First-principles data

## SnSe2 (R-3m, #166)
rVV10 results
remark: without LO-TO splitting
ω_max(Γ): 224 cm^-1

## CdCu2Cl4 (P-42m, #111)
PET-OMAD-S (machine-learned potential) results
remark: without LO-TO splitting
ω_max(Γ): 265 cm^-1

## Al3GaN3P (Cm, #8), (010)-plane biaxial strain: +3%
r2SCAN meta-GGA results
remark: without LO-TO splitting
ω_max(Γ): 638 cm^-1

## PdCs2H3Cl (Amm2, #38)
r2SCAN meta-GGA results
remark: without LO-TO splitting
ω_max(Γ): 2028 cm^-1

## Ru7Ti (Fm-3m, #225)
GGA-PBEsol results
remark: without LO-TO splitting
ω_max(Γ): 229 cm^-1

## AlSrSi2 (P-3m1, #164)
GGA-PBEsol results
remark: without LO-TO splitting
ω_max(Γ): 388 cm^-1

## K2CsAsO4 (I-42m, #121), at 2.5 GPa
GGA-PBEsol results
remark: without LO-TO splitting
ω_max(Γ): 780 cm^-1

## ordered Sn0.5Ge1.5C (P3m1, #156)
r2SCAN meta-GGA results
remark: without LO-TO splitting
ω_max(Γ): 658 cm^-1

## HgBiOSe (C2)
GGA-PBEsol results
remark: without LO-TO splitting
ω_max(Γ): 439 cm^-1

## CuIr2Hf3 (P4/mmm, #123)
r2SCAN meta-GGA results
remark: without LO-TO splitting
ω_max(Γ): 164 cm^-1

## Sc6Bi2SbS3 (C2/m), +0.8% uniaxial strain along [010]
GGA-PBEsol results
remark: without LO-TO splitting
ω_max(Γ): 314 cm^-1

## BiPS2I2 (Pm, #6), with the lattice vectors of BiPSe2I2
PET-OMat-S+D3(BJ) (machine-learned potential) results
remark: without LO-TO splitting
ω_max(Γ): 414 cm^-1

## GeH3Cl (Cmc21, #36)
DFT-LDA results
remark: without LO-TO splitting
ω_max(Γ): 2132 cm^-1

## CrVNb4C2N4 (Cm, #8), (100)-plane biaxial strain: -1.5%
PET-OMAD-S (machine-learned potential) results
remark: without LO-TO splitting
ω_max(Γ): 718 cm^-1

## Ba4MgAl (P4/mmm)
HSE06 hybrid DFT results
remark: without LO-TO splitting
ω_max(Γ): 162 cm^-1

## NaICl2 (P63/mmc)
r2SCAN meta-GGA results
remark: without LO-TO splitting
ω_max(Γ): 288 cm^-1